r²SCAN+rVV10 predicts that hexagonal Y-Cu-Ga compound YCu2Ga3 [P6/mmm] has a D_calc of 7.38 g/cm³, a decomposition energy ΔE_d (compound minus competing phases) of 46 meV atom⁻¹, a cohesive energy of 4.06 eV/atom and a total density of states (TDOS) at E_F of 0.25 per eV per atom.

r²SCAN+rVV10 predicts that orthorhombic scandium indium oxide (Sc3InO2) [Pmmn] has a D_calc of 4.39 g/cm³, a decomposition energy ΔE_d (compound minus competing phases) of 84 meV atom⁻¹, a cohesive energy of 5.83 eV/atom and a total density of states (TDOS) at E_F of 0.32 per eV per atom.

DFT-r2SCAN gives Hf4TiN5 [C2/m] a D_calc of 12.28 g/cm³, a decomposition energy ΔE_d (compound minus competing phases) of 37 meV atom⁻¹, a cohesive energy of 7.29 eV/atom and a total density of states (TDOS) at E_F of 0.34 per eV per atom.

DFT-r2SCAN predicts that orthorhombic bismuth molybdenum oxide (BiMoO4) [Cmcm] has a D_calc of 7.54 g/cm³, a decomposition energy ΔE_d (compound minus competing phases) of 8 meV atom⁻¹, a cohesive energy of 5.04 eV/atom and a total density of states (TDOS) at E_F of 0.19 per eV per atom.

r²SCAN+U gives orthorhombic rubidium chromium fluoride (RbCrF4) [Pbcm] a D_calc of 3.96 g/cm³ and a decomposition energy ΔE_d (compound minus competing phases) of 2 meV atom⁻¹.

DFT-r2SCAN predicts that cubic Zr-Fe-Al compound ZrFe4Al [F-43m] has a D_calc of 6.96 g/cm³, a decomposition energy ΔE_d (compound minus competing phases) of 38 meV atom⁻¹, a cohesive energy of 4.84 eV/atom and a total density of states (TDOS) at E_F of 0.72 per eV per atom.

r²SCAN+rVV10 gives trigonal praseodymium rhodium iodide (PrRhI) [P-3m1] a D_calc of 6.67 g/cm³, a decomposition energy ΔE_d (compound minus competing phases) of -14 meV atom⁻¹ and a total density of states (TDOS) at E_F of 0.13 per eV per atom.

DFT-r2SCAN predicts that rhombohedral Ta-Co compound TaCo3 [R-3m] has a D_calc of 12.54 g/cm³, a decomposition energy ΔE_d (compound minus competing phases) of 21 meV atom⁻¹, a cohesive energy of 5.62 eV/atom and a total density of states (TDOS) at E_F of 0.75 per eV per atom. When TaCo3 (α, Cu3Au type, Pm-3m) is measured, the density is 12.25 g/cm³ (X-ray density, metastable phase, X-ray diffraction).